Calculated properties

According to rev-vdW-DF2, Ga2PCl [No. 187] has a calculated band gap of 0.89 eV.